Task: estimate the r²SCAN ΔSCF on r²SCAN+rVV10 geometries result for an O atom (in C3H9HfO3; bonded to C and Hf; accepting an H bond from O; one of 2 alike) of reacted Hf(OMe)4 (split into C3H9HfO3 (on O and Si) and CH3O (on Si)) on dried non-crystalline SiO2 with strained, surface-exposed Si and free OH at an areal density of 1.4 nm⁻² (θ = 0.69 nm⁻²) (remark: its lab check passed, but had no case like this; one small patch, and a learned potential made the glass; the surface is metastable, as it has a lower form; other products may be lower).
Answer: E_B(O 1s) (adsorbate-free surface E_vac = 0, calibrated to one experimental line) 536.57 eV, ΔE_B(O 1s) relative to the substrate line -1.60 eV, initial-state part of BE(O 1s) − BE(substrate O 1s) -1.04 eV and O 1s final-state shift vs. the substrate line -0.56 eV